DFT results

At the HSE06 level, Sc$_6$Ir$_5$Pt (Cmmm) shows an average DOS within approximately ±0.4 eV of the Fermi level of 0.237 states/eV per atom.
At the r2SCAN level, a neutral Va$_\text{O}$ center (site 2 of 2) in Cs$_4$O$_5$At (I4) (30-atom cell) shows an average nearest-neighbor outward relaxation at the defect site of 0.145 Å and a maximum change in position of a host atom of 0.300 Å.